Simulation summary

C15b SnCu4Mg by r2SCAN meta-GGA -> B0 116 GPa
MoLa2O6 (space group C2/c, monoclinic) by r2SCAN+U -> B0 98 GPa
WSnKCs4O3F9 (space group Pm, monoclinic) by r2SCAN meta-GGA -> B0 26 GPa
Na7O6P (space group Pna21, orthorhombic) by DFT (PBEsol) -> B0 46 GPa
Zn2La4KGeAsO5 (space group P21/m, monoclinic) by r2SCAN meta-GGA -> B0 72 GPa
LiY2SbO6 (space group P21/c) by r2SCAN meta-GGA -> B0 110 GPa
Co2NiAl3 (space group P-3m1) by r2SCAN meta-GGA -> B0 177 GPa
PbTlPt (space group P4/mbm, tetragonal) by r2SCAN+rVV10 -> B0 85 GPa
AlBeLiSi3As6 (space group P21, monoclinic) by r2SCAN meta-GGA -> B0 71 GPa
CdTe2 (space group Pnnm, orthorhombic) by r2SCAN+rVV10 -> B0 45 GPa
B3AsO6 (space group C2, monoclinic) by r2SCAN+rVV10 -> B0 61 GPa
Ir3Ni2La (space group P6/mmm, hexagonal) by r2SCAN meta-GGA -> B0 215 GPa